We ran r²SCAN+rVV10 on K4ZnP2 (space group R-3m) and found that its m*_DOS (electrons) is 0.30 mₑ, its Nc at room temperature is 4.1e+18 cm⁻³, its energy separation between the two lowest conduction bands is 1.80 eV, its hole effective mass is 4.3 mₑ, its density of states effective mass of holes is 12 mₑ and its effective density of states at the valence band edge at room temperature is 1e+21 cm⁻³.
When CoAcSeO6 (space group P312, #149) is calculated with r²SCAN+U, the m*_DOS (electrons) is 3.0 mₑ, the Nc at room temperature is 1.3e+20 cm⁻³, the energy separation between the two lowest conduction bands is 0.42 eV, the hole effective mass is 3.7 mₑ, the density of states effective mass of holes is 5.2 mₑ and the effective density of states at the valence band edge at room temperature is 2.9e+20 cm⁻³.
We ran r²SCAN+rVV10 on Li3PrPm2Te6 (space group C2/m) and found that its m*_DOS (electrons) is 1.0 mₑ, its Nc at room temperature is 2.5e+19 cm⁻³, its energy separation between the two lowest conduction bands is 0.39 eV, its hole effective mass is 0.51 mₑ, its density of states effective mass of holes is 0.92 mₑ and its effective density of states at the valence band edge at room temperature is 2.2e+19 cm⁻³.
We ran r²SCAN+rVV10 on RbFrTe5 (space group Cm, #8) and found that its m*_DOS (electrons) is 1.5 mₑ, its Nc at room temperature is 4.6e+19 cm⁻³, its energy separation between the two lowest conduction bands is 0.51 eV, its hole effective mass is 0.42 mₑ, its density of states effective mass of holes is 0.46 mₑ and its effective density of states at the valence band edge at room temperature is 7.9e+18 cm⁻³.
We ran r²SCAN+U on CrCoY2O6 (space group P2_1/c, #14) and found that its m*_DOS (electrons) is 3.9 mₑ, its Nc at room temperature is 1.9e+20 cm⁻³, its separation between the lowest conduction band and the next one of the same spin is 0.00 eV, its absolute energy difference between the majority- and minority-spin conduction band edges is 0.14 eV, its hole effective mass is 3.8 mₑ and its density of states effective mass of holes is 4.8 mₑ.
We ran r²SCAN on VUAgO6 (space group P2_1/c, #14) and found that its m*_DOS (electrons) is 8.0 mₑ, its Nc at room temperature is 5.7e+20 cm⁻³, its energy separation between the two lowest conduction bands is 0.00 eV, its hole effective mass is 9.0 mₑ, its density of states effective mass of holes is 11 mₑ and its effective density of states at the valence band edge at room temperature is 9.4e+20 cm⁻³.
We ran r²SCAN+rVV10 on hexagonal cesium trichlorocuprate(II) (space group P6_122, #178) and found that its m*_DOS (electrons) is 8.2 mₑ, its Nc at room temperature is 5.9e+20 cm⁻³, its separation between the lowest conduction band and the next one of the same spin is 0.00 eV, its hole effective mass is 12 mₑ, its density of states effective mass of holes is 6.4 mₑ and its effective density of states at the valence band edge at room temperature is 4e+20 cm⁻³.
When ZrAgRbBr6 (space group P-31c, #163) is calculated with r²SCAN+rVV10, the m*_DOS (electrons) is 2.7 mₑ, the Nc at room temperature is 1.1e+20 cm⁻³, the energy separation between the two lowest conduction bands is 0.00 eV, the hole effective mass is 9.8 mₑ, the density of states effective mass of holes is 16 mₑ and the effective density of states at the valence band edge at room temperature is 1.6e+21 cm⁻³.
We ran r²SCAN+rVV10 on NaKRbBr3 (space group P2_1/m, #11) and found that its m*_DOS (electrons) is 0.38 mₑ, its Nc at room temperature is 5.9e+18 cm⁻³, its energy separation between the two lowest conduction bands is 1.04 eV, its hole effective mass is 1.6 mₑ, its density of states effective mass of holes is 6.8 mₑ and its effective density of states at the valence band edge at room temperature is 4.5e+20 cm⁻³.
We ran r²SCAN on LN (space group P4mm, #99) and found that its m*_DOS (electrons) is 1.6 mₑ, its Nc at room temperature is 4.9e+19 cm⁻³, its energy separation between the two lowest conduction bands is 1.98 eV, its hole effective mass is 1.7 mₑ, its density of states effective mass of holes is 8.1 mₑ and its effective density of states at the valence band edge at room temperature is 5.8e+20 cm⁻³.
We ran r²SCAN on PdCdK2O4 (space group P2/m, #10) and found that its m*_DOS (electrons) is 6.5 mₑ, its Nc at room temperature is 4.1e+20 cm⁻³, its energy separation between the two lowest conduction bands is 0.92 eV, its hole effective mass is 1.3 mₑ, its density of states effective mass of holes is 1.6 mₑ and its effective density of states at the valence band edge at room temperature is 5e+19 cm⁻³.
When C10H16Br2N2O2S (space group P-1, #2) is calculated with r²SCAN+rVV10, the m*_DOS (electrons) is 12 mₑ, the Nc at room temperature is 1.1e+21 cm⁻³, the energy separation between the two lowest conduction bands is 0.00 eV, the hole effective mass is 40 mₑ, the density of states effective mass of holes is 18 mₑ and the effective density of states at the valence band edge at room temperature is 1.9e+21 cm⁻³.
When RuK3Cl2F6 (space group P-3m1, #164) is calculated with r²SCAN, the m*_DOS (electrons) is 43 mₑ, the Nc at room temperature is 7.2e+21 cm⁻³, the separation between the lowest conduction band and the next one of the same spin is 0.00 eV, the hole effective mass is 19 mₑ, the density of states effective mass of holes is 18 mₑ and the effective density of states at the valence band edge at room temperature is 1.9e+21 cm⁻³.
We ran r²SCAN+rVV10 on MnMgTe2 (space group R3m, #160) and found that its m*_DOS (electrons) is 4.6 mₑ, its Nc at room temperature is 2.4e+20 cm⁻³, its separation between the lowest conduction band and the next one of the same spin is 0.10 eV, its hole effective mass is 0.93 mₑ, its density of states effective mass of holes is 4.1 mₑ and its effective density of states at the valence band edge at room temperature is 2.1e+20 cm⁻³.
We ran r²SCAN+rVV10 on SnBa3P4 (space group Pnma, #62) and found that its m*_DOS (electrons) is 1.5 mₑ, its Nc at room temperature is 4.8e+19 cm⁻³, its energy separation between the two lowest conduction bands is 0.00 eV, its hole effective mass is 0.52 mₑ, its density of states effective mass of holes is 1.1 mₑ and its effective density of states at the valence band edge at room temperature is 3e+19 cm⁻³.
We ran r²SCAN on TlCaIO6 (space group P-31c) and found that its m*_DOS (electrons) is 0.42 mₑ, its Nc at room temperature is 6.9e+18 cm⁻³, its energy separation between the two lowest conduction bands is 0.92 eV, its hole effective mass is 9.3 mₑ, its density of states effective mass of holes is 12 mₑ and its effective density of states at the valence band edge at room temperature is 1.1e+21 cm⁻³.